First-principles data

When trigonal LiPbVF$_6$ [P$\bar{3}$1c] is calculated with PBE+U, the maximum site-projected spin moment is 1.890 μ_B.
We ran PBE+U on monoclinic CuVP$_2$O$_8$ [P2$_1$/m] and found that its maximum site-projected spin moment is 1.100 μ_B.
When a sheet of V2Se3Te (-2.4% biaxial strain in its plane) is calculated with r2SCAN meta-GGA, the maximum site-projected spin moment is 1.155 μ_B.
We ran PBE+U on monoclinic CuInMn$_2$O$_6$ [C2/c] and found that its maximum site-projected spin moment is 3.820 μ_B.
When orthorhombic PbMnSiO$_4$ [Pnma] is calculated with PBE+U, the maximum site-projected spin moment is 4.630 μ_B.
We ran PBE+U on Gd2Ru2RhAl9 [Cmcm] and found that its maximum site-projected spin moment is 6.940 μ_B.
We ran PBE+U on rhombohedral Cr$_3$Co$_3$O$_8$ [R$\bar{3}$m] and found that its maximum site-projected spin moment is 2.920 μ_B.
When tetragonal Gd$_4$Co$_4$Ge$_7$ [I4/mmm] is calculated with PBE+U, the maximum site-projected spin moment is 6.930 μ_B.
When VSe2 [P-3m1] is calculated with DFT-LDA (remark: not the ground state), the maximum site-projected spin moment is 0.001 μ_B and the spin polarisation near the Fermi level is 6.08 %.
When cubic Eu$_3$FeO [Pm$\bar{3}$m] (-2% biaxial strain in the (110) plane) is calculated with DFT (PBE), the maximum site-projected spin moment is 6.544 μ_B, the elastic strain energy is -3.439 meV per atom and the mean in-plane stress σ$_∥$ (positive = tensile) is -1.942 GPa.
When AgVS2O8 [C2/m] is calculated with r2SCAN meta-GGA, the maximum site-projected spin moment is 1.860 μ_B.
We ran DFT (PBE) on trigonal TaCrN$_2$ [P3m1] (remark: doubtful) and found that its maximum site-projected spin moment is 1.645 μ_B.
When tetragonal Ca$_4$VMn$_2$O$_{10}$ [I4/mmm] is calculated with PBE+U, the maximum site-projected spin moment is 3.370 μ_B.
We ran DFT (PBE) on LiCdCoF6 [P-31c] (spins alternating (0001) planes) and found that its maximum site-projected spin moment is 2.983 μ_B and its E − E(FM start) is -1.10 meV per Co atom.
We ran LDA+U on Mn3TeO6 [R-3] (+2% biaxial strain in the (0001) plane) (remark: not the ground state) and found that its maximum site-projected spin moment is 4.506 μ_B.
When orthorhombic VOTe [Cmmm] (on the lattice of TaOTe) is calculated with DFT (PBE) (remark: doubtful), the maximum site-projected spin moment is 1.607 μ_B.